Calculated properties

Formula	Symmetry	Method	Remark	Result
monoclinic VSiO₃	C2/c, No. 15	Boltzmann equation in r2SCAN+U	without scattering by spins	ratio of κph along the most conductive direction to that along the least conductive (300 K, Boltzmann equation, r²SCAN+U) 1.55; lattice thermal conductivity along the least conductive direction at 300 K (BTE, r2SCAN+U) 16.81 W m⁻¹ K⁻¹; average lattice thermal conductivity at 300 K from the Boltzmann transport equation with r2SCAN+U 20.00 W m⁻¹ K⁻¹
rhombohedral Mn₃WO₆	R3̄, No. 148	Boltzmann equation in r2SCAN+U	without scattering by spins	ratio of κph along the most conductive direction to that along the least conductive (300 K, Boltzmann equation, r²SCAN+U) 1.15; lattice thermal conductivity along the least conductive direction at 300 K (BTE, r2SCAN+U) 1.86 W m⁻¹ K⁻¹; average lattice thermal conductivity at 300 K from the Boltzmann transport equation with r2SCAN+U 2.05 W m⁻¹ K⁻¹
calcite-type vanadium borate	R3̄c, No. 167	Boltzmann equation in r2SCAN+U	without scattering by spins	ratio of κph along the most conductive direction to that along the least conductive (300 K, Boltzmann equation, r²SCAN+U) 1.04; lattice thermal conductivity along the least conductive direction at 300 K (BTE, r2SCAN+U) 31.18 W m⁻¹ K⁻¹; average κ_lat (r2SCAN+U, 300 K) 32.1 W m⁻¹ K⁻¹
monoclinic Y₅Mo₂O₁₂	C2, No. 5	Boltzmann equation in r2SCAN+U	without scattering by spins	ratio of κph along the most conductive direction to that along the least conductive (300 K, Boltzmann equation, r²SCAN+U) 1.29; lattice thermal conductivity along the least conductive direction at 300 K (BTE, r2SCAN+U) 1.74 W m⁻¹ K⁻¹; average κ_lat (r2SCAN+U, 300 K) 1.96 W m⁻¹ K⁻¹
cubic Mg₃NiO₄	Pm3̄m, No. 221	Boltzmann equation in r2SCAN+U	without scattering by spins	ratio of κph along the most conductive direction to that along the least conductive (300 K, Boltzmann equation, r²SCAN+U) 1.00; lattice thermal conductivity along the least conductive direction at 300 K (BTE, r2SCAN+U) 38.07 W m⁻¹ K⁻¹; average lattice thermal conductivity at 300 K from the Boltzmann transport equation with r2SCAN+U 38.07 W m⁻¹ K⁻¹; r2SCAN+U direction-averaged lattice thermal conductivity κL for 20 nm grains at 300 K 9.98 W m⁻¹ K⁻¹
triclinic CuWO4	P-1	Boltzmann equation in r2SCAN+U	without scattering by spins	ratio of κph along the most conductive direction to that along the least conductive (300 K, Boltzmann equation, r²SCAN+U) 3.22; lattice thermal conductivity along the least conductive direction at 300 K (BTE, r2SCAN+U) 2.89 W m⁻¹ K⁻¹; average lattice thermal conductivity at 300 K from the Boltzmann transport equation with r2SCAN+U 6.43 W m⁻¹ K⁻¹; r2SCAN+U direction-averaged lattice thermal conductivity κL for 50 nm grains at 300 K 3.9 W m⁻¹ K⁻¹
monoclinic Ag₂CuFeO₄	P2/m, No. 10	Boltzmann equation in r2SCAN+U	without scattering by spins	ratio of κph along the most conductive direction to that along the least conductive (300 K, Boltzmann equation, r²SCAN+U) 1.78; lattice thermal conductivity along the least conductive direction at 300 K (BTE, r2SCAN+U) 17.19 W m⁻¹ K⁻¹; average lattice thermal conductivity at 300 K from the Boltzmann transport equation with r2SCAN+U 21.67 W m⁻¹ K⁻¹; r2SCAN+U direction-averaged lattice thermal conductivity κL for 20 nm grains at 300 K 7.27 W m⁻¹ K⁻¹
monoclinic Cu₂MoO₅	C2/m, No. 12	Boltzmann equation in r2SCAN+U	without scattering by spins	ratio of κph along the most conductive direction to that along the least conductive (300 K, Boltzmann equation, r²SCAN+U) 2.86; lattice thermal conductivity along the least conductive direction at 300 K (BTE, r2SCAN+U) 1.17 W m⁻¹ K⁻¹; average κ_lat (r2SCAN+U, 300 K) 2.00 W m⁻¹ K⁻¹
monoclinic CaV₂(PO₄)₂F₂	C2, No. 5	Boltzmann equation in r2SCAN+U	without scattering by spins	ratio of κph along the most conductive direction to that along the least conductive (300 K, Boltzmann equation, r²SCAN+U) 1.19; lattice thermal conductivity along the least conductive direction at 300 K (BTE, r2SCAN+U) 1.46 W m⁻¹ K⁻¹; average κ_lat (r2SCAN+U, 300 K) 1.59 W m⁻¹ K⁻¹
Cu2NiTeO6	I212121	Boltzmann equation in r2SCAN+U	without scattering by spins	ratio of κph along the most conductive direction to that along the least conductive (300 K, Boltzmann equation, r²SCAN+U) 1.05; lattice thermal conductivity along the least conductive direction at 300 K (BTE, r2SCAN+U) 1.32 W m⁻¹ K⁻¹; average κ_lat (r2SCAN+U, 300 K) 1.34 W m⁻¹ K⁻¹
monoclinic Mn₂VO₅	C2/c, No. 15	Boltzmann equation in r2SCAN+U	without scattering by spins	ratio of κph along the most conductive direction to that along the least conductive (300 K, Boltzmann equation, r²SCAN+U) 1.84; lowest directional κL at 300 K (r²SCAN+U) 2.60 W m⁻¹ K⁻¹; average lattice thermal conductivity at 300 K from the Boltzmann transport equation with r2SCAN+U 3.57 W m⁻¹ K⁻¹
Cu2Fe2Ge4O13	P21/m	Boltzmann equation in r2SCAN+U	without scattering by spins	ratio of κph along the most conductive direction to that along the least conductive (300 K, Boltzmann equation, r²SCAN+U) 1.39; lowest directional κL at 300 K (r²SCAN+U) 2.85 W m⁻¹ K⁻¹; average lattice thermal conductivity at 300 K from the Boltzmann transport equation with r2SCAN+U 3.24 W m⁻¹ K⁻¹
orthorhombic Cr₂SnSeO₈	Cmmm, No. 65	Boltzmann equation in r2SCAN+U	without scattering by spins	ratio of κph along the most conductive direction to that along the least conductive (300 K, Boltzmann equation, r²SCAN+U) 2.02; lattice thermal conductivity along the least conductive direction at 300 K (BTE, r2SCAN+U) 18.38 W m⁻¹ K⁻¹; average κ_lat (r2SCAN+U, 300 K) 27.8 W m⁻¹ K⁻¹
MgMo2O4	Fd-3m	Boltzmann equation in r2SCAN+U	without scattering by spins	ratio of κph along the most conductive direction to that along the least conductive (300 K, Boltzmann equation, r²SCAN+U) 1.00; lattice thermal conductivity along the least conductive direction at 300 K (BTE, r2SCAN+U) 31.31 W m⁻¹ K⁻¹; average κ_lat (r2SCAN+U, 300 K) 31.3 W m⁻¹ K⁻¹
hexagonal BaSr₃Mn₄O₁₂	P6̄m2, No. 187	Boltzmann equation in r2SCAN+U	without scattering by spins	ratio of κph along the most conductive direction to that along the least conductive (300 K, Boltzmann equation, r²SCAN+U) 1.30; lattice thermal conductivity along the least conductive direction at 300 K (BTE, r2SCAN+U) 2.84 W m⁻¹ K⁻¹; average κ_lat (r2SCAN+U, 300 K) 3.12 W m⁻¹ K⁻¹
triclinic AgFeV₂O₇	P1̄, No. 2	Boltzmann equation in r2SCAN+U	without scattering by spins	ratio of κph along the most conductive direction to that along the least conductive (300 K, Boltzmann equation, r²SCAN+U) 1.08; lattice thermal conductivity along the least conductive direction at 300 K (BTE, r2SCAN+U) 1.63 W m⁻¹ K⁻¹; average κ_lat (r2SCAN+U, 300 K) 1.70 W m⁻¹ K⁻¹